DFT results

Within DFT (LDA), Bi3AsS2Se4 [Cm, No. 8] is found to have a formation energy of -0.3 eV per atom.
GePb2Te3 [P-3m1, No. 164] (at 2 GPa) was studied in DFT-PBEsol, where its theoretical minimum direct energy gap equals 0.461 eV.
InZn2 [C2/m] was studied in DFT (LDA), where its frequency of the lowest Γ-point optical mode (negative values denote imaginary frequencies) equals 25.32 cm-1.
Within SevenNet-l3i5+D3(BJ) (machine-learned potential), MgSiN2 [Cm, No. 8] is found to have a formation energy of -1.2 eV per atom.
Mg3HgS4 [Cmmm] was studied in HSEsol, where its theoretical band-gap energy equals 1.0 eV.
half-Heusler MgPtSb [F-43m] (+1% biaxial strain in the (110) plane) was studied in HSE12s, where its theoretical band-gap energy equals 0.0 eV.
Cd2Al4Ca3 [P-62m, No. 189] was studied in DFT-PBEsol (remark: doubtful), where its N(E) within ~0.2 eV of E_F equals 0.436 states/eV per atom.
Within SevenNet-l3i5 (machine-learned potential), PdAuAg [I4mm] is found to have a bulk modulus B_0 of 129 GPa.
GaCuPtMg [F-43m, No. 216] was studied in hybrid DFT (HSE06), where its theoretical band-gap energy equals 0.0 eV.
Within DFT-PBEsol, TlSiP [R3m, No. 160] is found to have a cell volume per atom of 24 Å³ per atom.
Within HISS, InAu2PdSb [P3m1, No. 156] (remark: doubtful: it relaxed to a cell whose proportions differ from the given one's by over 8%) is found to have a cell volume per atom of 21 Å³ per atom.
Y2Se3 [R-3c] was studied in DFT (r2SCAN), where its directionally averaged hole effective mass (harmonic mean) equals 0.504 m_0.
CaK2IBr3 [Cm, No. 8] was studied in DFT-PBEsol, where its bulk modulus B_0 equals 16 GPa.
Within r2SCAN+D3(BJ), Na2HOCl [P21/m, No. 11] is found to have an orientationally averaged electronic relative permittivity ε_r,∞ of 2.345 and a zero-frequency electronic refractive index (directional average) of 1.531.
Sc6O [P-31m, No. 162] (at 1.5 GPa) was studied in WC, where its N(E) within ~0.2 eV of E_F equals 1.514 states/eV per atom.
Within r2SCAN+D3(BJ), ScRbPH [P63mc, No. 186] is found to have a m_e* of 1.62 m_0.
zinc-blende BeS (-3% biaxial strain in the (001) plane) was studied in MS-PBEl, where its cell volume per atom equals 14 Å³ per atom.
Cs3AgO [P63/mmc] was studied in r2SCAN+D4, where its static relative permittivity equals 10.
AlMn [Pm-3m, No. 221] (-0.8% biaxial strain in the (110) plane) was studied in optPBE-vdW, where its frequency of the lowest Γ-point optical mode (negative values denote imaginary frequencies) equals 323.2 cm-1.
Re2WS5Te [P3m1, No. 156] was studied in DFT (LDA), where its N(E) within ~0.2 eV of E_F equals 0.566 states/eV per atom and its largest atomic spin magnetic moment equals 0.000 Bohr magnetons.
Al4CuSi [R-3m, No. 166] was studied in DFT (r2SCAN), where its N(E) within ~0.2 eV of E_F equals 0.276 states/eV per atom.
stannite ZnCu2GeS4 was studied in MS-B86bl, where its formation energy equals -0.4 eV per atom.
In7P6Sb [R3m, No. 160] was studied in DFT-PBEsol, where its formation energy equals -0.2 eV per atom.
Within hybrid DFT (HSE06), CaCu2InS4 [I-42m] (remark: without LO-TO splitting) is found to have a maximum zone-center phonon frequency (no LO-TO splitting) of 340 cm-1.
Within SevenNet-0 (machine-learned potential), InMgBr2Cl [P4/mmm, No. 123] (+1% uniaxial strain along [110]) is found to have a cell volume per atom of 29 Å³ per atom.
TaK2SCl5 [I4mm, No. 107] (on the lattice of Rb2TaSCl5) was studied in DFT (r2SCAN), where its frequency of the lowest Γ-point optical mode (negative values denote imaginary frequencies) equals -41.45 cm-1, its orientationally averaged electronic relative permittivity ε_r,∞ equals 3.014, its zero-frequency electronic refractive index (directional average) equals 1.736 and its birefringence (n_e − n_o) equals 0.070.
Within DFT (r2SCAN), PbN3Cl [P21/m, No. 11] (+0.8% uniaxial strain along [001]) is found to have a frequency of the lowest Γ-point optical mode (negative values denote imaginary frequencies) of 27.53 cm-1, an orientationally averaged electronic relative permittivity ε_r,∞ of 4.853 and a zero-frequency electronic refractive index (directional average) of 2.203.
Within DFT (LDA), MgCd3 [I4/mmm] is found to have a N(E) within ~0.2 eV of E_F of 0.341 states/eV per atom, a free-carrier plasma energy averaged over all directions of 9.546 eV, a free-carrier plasma energy in the ab plane of 9.458 eV, an intraband plasma energy for polarisation parallel to the c axis of 9.720 eV, a directionally averaged resistivity–mean free path product of 7.873 10⁻¹⁶ Ω m² and a basal-plane ρλ of 8.066 10⁻¹⁶ Ω m².
InScN2 [P2/m, No. 10] was studied in MGGAC, where its m_e* equals 0.56 m_0.
Within rVV10, BiSbS2Te [P2/m] (remark: doubtful: the cell and its end members may not have kept one structure) is found to have an energy of mixing ΔE_mix (reference states: Bi2S2Te and Sb2S2Te, both in space group R-3m) of 0.230 meV atom⁻¹.
AlZn2Ta [P4/mmm, No. 123] was studied in HISS+SOC, where its cell volume per atom equals 15 Å³ per atom.
AlSc3GeO8 [Cm, No. 8] was studied in MACE-MPA-0+D3(BJ) (machine-learned potential), where its polycrystalline shear modulus in the Voigt-Reuss-Hill approximation equals 51.03 GPa, its Young's modulus (Voigt–Reuss–Hill average) equals 135.4 GPa, its ν (Hill average) equals 0.327, its longitudinal wave velocity of the polycrystalline aggregate equals 6.956 km s⁻¹, its v_t (polycrystal) equals 3.530 km s⁻¹ and its elastic Debye temperature θ_D equals 524.9 K.